Calculated properties

| formula | space group | case | method | remark | result |
|---|---|---|---|---|---|
| ScCl | R-3m | - | rev-vdW-DF2 | open d shells are described poorly without a U | minimum Cl-Sc distance 2.581 Å; nearest-neighbour Sc-Sc distance 3.211 Å |
| gas-phase dissociative ionization e⁻ + Ru(EtCp)Me(CO)2 → Ru(EtCp)Me(CO)⁺ + CO + 2 e⁻ | - | - | r2SCAN-D4//ωB97X-D3(BJ) | not checked against measurements | thermochemical threshold Eth(0 K) 9.36 eV |
| anatase TiO2 with 1 Dy for Ti and 1 interstitial H in 8 formula units | - | lowest arrangement found, stress-free, space group P1, the ideal anatase cell's axes a ≤ b | r2SCAN+rVV10 | not checked against measurements; includes local shifts around the defects | avg. Ti polar shift ∥ a 0.013 Å; mean polar displacement Δ_Ti along b 0.041 Å; average polar shift of Ti in the c direction 0.040 Å |
| non-polar orthorhombic (Pbcn) HfO2 with Zr on 25% of the cation sites, with the dopants filling adjacent cation planes in turn, normal to the polar phase's b axis | - | stress-free, Hf24Zr8O64 cell | DFT-LDA | not checked against measurements | E − E_Pca2_1 133.6 meV per formula unit |